Computed values

Task: estimate the DFT-PBEsol result for a neutral Na-on-Nb antisite in Na2TaNbO6 (space group R-3) (40-atom cell).
Answer: total spin magnetic moment of the cell 4 μB and maximum local spin moment 0.370 μB

Task: estimate the PBEsol+U result for N substituting for O (next to 1 Fe) in La3FeO6 (space group R3) (16.7% N).
Answer: total spin magnetic moment of the cell 4 μB and maximum local spin moment 3.651 μB

Q: What does DFT-PBEsol give for In substituting for Cd in CdSnF6 (space group R-3) (1 in 4) (remark: doubtful)?
A: The total spin magnetic moment of the cell is 0.010 μB and the maximum local spin moment is 0.002 μB.

Q: What does PBE+D3(BJ) give for a neutral Ge vacancy in α-quartz GeO2 (space group P3121) (27-atom cell)?
A: The total spin magnetic moment of the cell is 4 μB and the maximum local spin moment is 0.824 μB.

Q: What does mBJ give for Zn substituting for Co (next to 6 Co, 1 Ge and 6 Si) in Co4GeSi3 (space group R3) (1 in 16) (remark: doubtful: the moment doesn't fit the electron count, so bands are partly filled on this k-mesh)?
A: The total spin magnetic moment of the cell is 0.859 μB and the maximum local spin moment is 0.096 μB.

Q: What does mBJ give for N-site C (C_N) (site 1 of 5) in GaB4N5 (space group R3m) (C doping level: 6.67%) (remark: doubtful)?
A: The total spin magnetic moment of the cell is 1 μB and the maximum local spin moment is 0.355 μB.

Q: What does DFT-HSE06 give for a neutral Ni vacancy in NiAl2O4 (space group Fddd) (28-atom cell)?
A: The total spin magnetic moment of the cell is 8 μB and the maximum local spin moment is 2.019 μB.

Q: What does DFT (LDA) give for a neutral Zn-on-La antisite in ZnLa2TiO6 (space group R-3) (30-atom cell) (remark: doubtful)?
A: The total spin magnetic moment of the cell is 0.000 μB and the maximum local spin moment is 0.000 μB.

Q: What does DFT-r2SCAN give for O-site N (N_O) (site 3 of 8) in NbTaY2O8 (space group P1) (site fraction 1/16)?
A: The total spin magnetic moment of the cell is 1 μB and the maximum local spin moment is 0.555 μB.

Q: What does DFT (LDA) give for Zr-site La (La_Zr) in ordered Hf0.5Zr0.5O2 (space group Pc) (site fraction 1/4)?
A: The total spin magnetic moment of the cell is 1 μB and the maximum local spin moment is 0.446 μB.

Task: estimate the RPBE result for a neutral P-site vacancy (V_P) in ordered GaP0.5As0.5 (space group P3m1) (calculated in a cell of 36 atoms) (remark: doubtful).
Answer: total spin magnetic moment of the cell 0.005 μB and maximum local spin moment 0.000 μB

Q: What does DFT-PBE give for a neutral Zn-on-Ga antisite (Zn_Ga) in ZnGaInO4 (space group R3m) (calculated in a cell of 28 atoms) (remark: doubtful: the moment doesn't fit the electron count, so bands are partly filled on this k-mesh)?
A: The total spin magnetic moment of the cell is 0.865 μB and the maximum local spin moment is 0.201 μB.